Computed values

When an In atom (bonded to 6 O at 2.09 to 2.35 Å) in amorphous In-Ga oxide (In:Ga = 3:1) (defect-free, quenched sample 3) is calculated with r²SCAN with semicore states (remark: such values missed their lab check, which had only other elements; a learned potential made the glass), the ¹¹⁵In NQCC (C_Q) is 175 MHz. We ran r²SCAN+rVV10//rev-vdW-DF2 on the reaction ZnF2* → ZnF* + F* on W(110) (remark: the same calculation in rev-vdW-DF2 missed its lab check; an adsorbate has partly split; no saddle, as the path falls straight to the products; the top lies below the separated reactants or products) and found that its ΔE_max of the proposed path vs. adsorbed reactant is -0.07 eV. We ran r2SCAN on an O atom (bonded to 1 In, 1 Ga and 2 Zn; 3.26 Å from the defect) at an O vacancy holding one H (charge +1; as H on metal; the missing O was bonded to 2 In, 1 Ga and 1 Zn; nearest metals Ga at 2.0 Å, In at 2.3 Å, Zn at 2.3 Å, In at 2.4 Å and Zn at 3.3 Å) in amorphous InGaZnO4 (remark: not checked against measurements; a learned potential made the glass; without the cell's charged background, about 0.2 eV higher per unit of positive charge; with the core hole its sign may differ) and found that its O 1s XPS binding energy shift (initial-state approximation) referenced to the mean of all O sites in the defect-free film is 0.98 eV and its initial-state O 1s core-level binding energy shift relative to the same atom in the defect-free structure is 0.34 eV. We ran optB88-vdW//rev-vdW-DF2 on the elementary step AlF2I* + * → AlF2* + I* on Al3Ti(110) with Al termination (remark: the same calculation in rev-vdW-DF2 missed its lab check) and found that its reaction barrier measured from the adsorbed reactant is 0.28 eV and its apparent activation energy relative to the gas-phase reactant is -2.02 eV. We ran RPBE//rev-vdW-DF2 on Ta(NH3)F5* → Ta(NH3)F4* + F* on the N-terminated ε-TaN(10-11) surface (remark: this method puts whole depositions too far uphill) and found that its reaction energy E_rxn, non-interacting separate adsorbates is -1.06 eV. We ran transition-state theory with Eckart tunneling on ωB97M-V//ωB97X-D3(BJ) on the reaction of HfI4 with CH3OH to form Hf(CH3O)I3 and HI in the gas phase (remark: this method missed its lab check on rates) and found that its high-pressure-limit log₁₀(reaction efficiency per collision) at 100 °C is -4.8, its high-pressure-limit log₁₀(reaction efficiency per collision) at 200 °C is -4.7, its high-pressure-limit log₁₀(reaction efficiency per collision) at 300 °C is -4.7 and its high-pressure-limit log₁₀(reaction efficiency per collision) at 400 °C is -4.6. We ran PBEsol on wurtzite AlN alloyed with Ca and Ge at 4.17% and 4.17% of the cation sites, respectively (stress-free, one quasi-random Al44Ca2Ge2N48 cell) (remark: the same calculation in r2SCAN+rVV10 missed its lab check) and found that its ε∞ (E ⊥ c) is 4.68 and its ε∞,∥ is 4.89. When the step along [010] on the Al-terminated (100) surface of nickel monoaluminide (space group Pm-3m) (unreconstructed, one layer high, from the vicinal (401) surface with terraces 11.4 Å wide, second lowest-energy edge termination in PBEsol at midway chemical potentials, whose least coordinated atom is Al with 6 neighbours, with 0.5 more Al atoms per period than the crystal and its terraces would have) is calculated with PBEsol (remark: may include a rearrangement that the flat terrace's cell can't make), the reduction in step energy per period due to relaxation is 180 meV. When Ir substituted at the Ta position in non-crystalline Ta4N5 (mean over sites) is calculated with PBEsol on r²SCAN geometries (remark: not checked against measurements; a learned potential made the glass; sites were chosen for an easy hop of the host's atom), the vacancy exchange barrier with a neighboring Ta vacancy is 1.05 eV. When the band of the bend of SiH bonded to three C (10 modes per cell) at the reacting site before the step Si-H* + MoO2Cl2 → Si-MoO2Cl* + HCl on H-terminated 4H-SiC(0001) (one H per surface Si atom) (1.0 nm² cell) is calculated with PBEsol, the mean harmonic wavenumber weighted by IR intensity is 733 cm^-1. When a two-atom system of uncharged Si and As in free space (lowest electronic state found, relative to the separate atoms) is calculated with scalar-relativistic r²SCAN (remark: not checked against measurements), the pair interaction energy at an interatomic distance of 1.8 Å is -2.071 eV and the pair interaction energy at an interatomic distance of 2 Å is -3.246 eV. When bond scission in a free Ru(CO)4(PF3) molecule to form Ru(CO)4 and PF3 is calculated with r²SCAN-D4//ωB97X-D3(BJ) (remark: not checked against measurements), the energy required to break the bond at T = 0 K is 1.50 eV.